Simulation summary

Formula	Space group	System	Theory	Remark	Result
Na4(O2)3	I-4m2	-	DFT-r2SCAN	-	maximum local magnetic moment 0.26 Bohr magnetons; μ_0M_s 0.18 T; absolute DOS spin polarization at E_F 100 %; energy gain of the FM state over the most stable alternative spin configuration 3 meV per magnetic atom
Cr3AlB4	Pmmm	-	DFT-PBE	-	density 5.39 g/cm3; ΔE vs. competing phases 3 meV/atom; E_coh per atom 5.55 eV atom⁻¹; N(E_F) 0.53 per eV per atom
RbBiSe2	R-3m	-	r2SCAN+rVV10	-	density 5.94 g/cm3; ΔE vs. competing phases -43 meV/atom; E_coh per atom 3.11 eV atom⁻¹
Sc5As3P	Cmcm	-	DFT-r2SCAN	-	density 4.25 g/cm3; ΔE vs. competing phases 78 meV/atom; E_coh per atom 4.96 eV atom⁻¹; N(E_F) 0.47 per eV per atom
VN2Br2	Immm	-	r2SCAN+rVV10	-	volume per atom 22 Å3/atom
Na2LiSn	P6_3/mmc	-	DFT-r2SCAN	-	density 2.64 g/cm3; ΔE vs. competing phases 74 meV/atom; E_coh per atom 1.97 eV atom⁻¹; N(E_F) 0.76 per eV per atom
K2MgSbI	P4/nmm	-	optB86b-vdW	-	magnetization M 0.0 Bohr magnetons per atom
Ca3NTe	Pm-3m	-	DFT-PBE	-	volume per atom 23 Å3/atom
CaNi2Si3	P4mm	-	DFT-r2SCAN	-	ΔH_f -0.5 eV atom⁻¹
U4CrSi3	I4/mcm	-	DFT-r2SCAN	the magnetic order is undecided	maximum local magnetic moment 3.08 Bohr magnetons; μ_0M_s 0.00 T; absolute DOS spin polarization at E_F 0.0 %
EuBrCl	P4/nmm	-	r2SCAN+rVV10	-	magnetization M 2.3 Bohr magnetons per atom
WAsOF7	P-1	-	r2SCAN+D4	-	ΔH_f -2.6 eV atom⁻¹
TiMn6Ge6	Immm	-	DFT-PBE	-	ΔH_f -0.2 eV atom⁻¹
TlAuS	Pnma	-	r2SCAN+rVV10	-	modulus of rigidity (G) 16 GPa; modulus of elasticity 44 GPa
Zr2AgH2	I4/mmm	-	r2SCAN+D3	-	ΔH_f -0.4 eV atom⁻¹
LuNiGaGe	Cmcm	no spin	DFT-r2SCAN	-	density 9.17 g/cm3; E_coh per atom 4.58 eV atom⁻¹; N(E_F) 0.44 per eV per atom